TiSi2O6 (space group C2/c) | r2SCAN+rVV10 | surface energy weighted by Wulff facet area fractions: 1.02 J m-2 | fraction of the Wulff shape covered by the predominant {hkl} family: 48 % | particle flatness (Wulff model): 1.04 | elongation of the equilibrium crystal shape: 1.49 | sphericity of the Wulff shape: 0.85 | formation energy at a particle size of 5 nm: -3.041 eV per atom
orthorhombic Zr3SiO (space group Cmcm) | r2SCAN+rVV10 | surface energy weighted by Wulff facet area fractions: 2.02 J m-2 | fraction of the Wulff shape covered by the predominant {hkl} family: 36 % | particle flatness (Wulff model): 1.08 | elongation of the equilibrium crystal shape: 1.17 | sphericity of the Wulff shape: 0.94 | formation energy at a particle size of 5 nm: -1.413 eV per atom